Calculated properties

Co2Ga2GeSb(11-23) slab (R3m, No. 160), no spin by r2SCAN → γ_surf 0.97 J/m²
Ni3Mn3V4O16 (R32, No. 155), ion: Cu, by: interstitial, directions: 1 by r2SCAN+U (on a learned potential's structures, which DFT didn't relax again where its forces were small, with any size correction from that potential's own relaxations) → copper interstitial migration energy along the most favorable pathway 2.39 eV
WTc2Si (Cm, No. 8) by r2SCAN → ρ 11.82 g cm⁻³, ΔE vs. competing phases 306 meV atom⁻¹, E_coh per atom 6.30 eV atom⁻¹, N(E_F) 0.72 per eV per atom
TiCo6Al(111) slab (Fm-3m, No. 225) by r2SCAN → γ_surf 2.24 J/m²
HgZn6O7 (C2) by r2SCAN → r2SCAN electronic dielectric constant 4.86
Ac2C2N (C2/m, No. 12) by r2SCAN → volume per atom 19.9 Å^3/atom
LiIrIn2 (Fm-3m) by r2SCAN → elastic shear modulus 43 GPa, modulus of elasticity 114 GPa
BiCd2Br2 (P2_1/c, No. 14) by r2SCAN+D4 → ΔE_f -0.57 eV atom⁻¹